Crystal, Space group, Theory, Result
MAX-phase Ti₂GaC, -, DFT-r2SCAN, "optical dielectric constant (real part, 633 nm) 5.1; absorptive part ε2 of the complex permittivity for 633 nm light 21"
Ta2Ge, I4/mcm, DFT-r2SCAN, 450 nm reflectance 51 %; 550 nm reflectance 52 %; 633 nm reflectance 51 %; 650 nm reflectance 50 %
Pd2ZnSi, Cmcm, DFT-r2SCAN, NN Pd–Si separation 2.42 Å; NN Pd–Zn separation 2.71 Å
Sr₂Fe₂Si₂C, "C2/m, monoclinic", DFT-HSE06, theoretical energy band gap 0.0 eV